r²SCAN on HSE06 geometries run on Si, interstitial osmium (Osᵢ), charge 0, spin 1, about Td symmetry, nucleus: Si with 4 Si at 2.35 to 2.39 Å and 1 Os at 2.71 Å, 2.71 Å from the atom with the most spin, mean of 6 alike finished: Voronoi atomic spin population ρ = 0.010 electrons